Simulation summary

In at the (11-21)[1-100] symmetric tilt grain boundary of hcp Ru, solute swapped for a Ru atom 0.7 Å from the plane of the boundary, one per 0.84 nm² of boundary area by r2SCAN (remark: this method missed its lab check) -> energy change on moving the solute from a substitutional site in bulk Ru to the segregation site -0.54 eV